Computed values

According to LDA, the (100) surface of silver antimonide Ag8Sb (space group I4/mmm, no. 139) (8.7-Å-thick slab) (remark: doubtful: it includes the strain energy of another functional's geometry) has a specific surface energy of 1.32 J m⁻².
At the r²SCAN level, the (001) surface of intermetallic Ca4PdIn (space group C2/c, no. 15) (11.2-Å-thick slab) shows a specific surface energy of 0.68 J m⁻².
At the PBEsol+D3(BJ) level, the (110) surface of indium gallium aluminum phosphide InGaAlP3 (space group Cmc21, no. 36) (3.9-Å-thick slab) (remark: doubtful: it includes the strain energy of another functional's geometry) shows a specific surface energy of 0.92 J m⁻².
At the PET-OMat-S (machine-learned potential) level, the (010) surface of lanthanum nickel germanide LaNiGe2 (space group Pnma, no. 62) (10.5-Å-thick slab) shows a specific surface energy of 0.96 J m⁻².
At the r²SCAN level, the (010) surface of Ni2VP3 (space group Pmc21) (8.6 Å film) shows a specific surface energy of 1.68 J m⁻².
At the rMS-RPBEl level, the (110) surface of vanadium gold sulfide V2AuS4 (space group Imm2, no. 44) (15.3-Å-thick slab) (remark: doubtful: it includes the strain energy of another functional's geometry) shows a specific surface energy of 0.74 J m⁻².
At the LDA level, the (111) surface of scandium indium oxide Sc6In2O (space group Fm-3m, no. 225) (5.1-Å-thick slab) (remark: doubtful: it includes the strain energy of another functional's geometry) shows a specific surface energy of 1.48 J m⁻².
At the LDA level, the (100) surface of scandium hafnium silicide ScHf2Si2 (space group P4/mbm, no. 127) (14.0-Å-thick slab) (remark: doubtful: it includes the strain energy of another functional's geometry) shows a specific surface energy of 2.35 J m⁻².
At the r2SCAN+rVV10 level, the (110) surface of intermetallic Ta5Fe (space group P4/mmm, no. 123) (9.0-Å-thick slab) shows a specific surface energy of 2.93 J m⁻².
At the r²SCAN level, the (10-10) surface of aluminum niobium carbide AlNbC2 (space group R-3m, no. 166) (9.0-Å-thick slab) shows a specific surface energy of 3.14 J m⁻².
According to GGA-PBEsol, the (11-20) surface of potassium uranium fluoride KUF6 (space group R-3, no. 148) (3.8-Å-thick slab) has a specific surface energy of 0.05 J m⁻².
According to r²SCAN, the (110) surface of lithium cadmium borate (space group P-1, no. 2) (8.8-Å-thick slab) has a specific surface energy of 1.03 J m⁻².
According to HSE, the (010) surface of BaIn4Sb2 (space group C2/m) (7.6 Å film) (remark: doubtful: it includes the strain energy of another functional's geometry) has a specific surface energy of 0.33 J m⁻².
According to r2SCAN+SOC, the (010) surface of YS2 (space group C2/m) (8.5 Å film) (remark: doubtful: it includes the strain energy of another functional's geometry) has a specific surface energy of 0.76 J m⁻².
At the MACE-MPA-0 (machine-learned potential) level, the (010) surface of yttrium nickel silicide Y3Ni2Si2 (space group Immm, no. 71) (10.1-Å-thick slab) shows a specific surface energy of 1.43 J m⁻².
At the r²SCAN level, the (001) surface of strontium indium phosphide Sr3In2P4 (space group Pnnm, no. 58) (4.3-Å-thick slab) shows a specific surface energy of 0.78 J m⁻².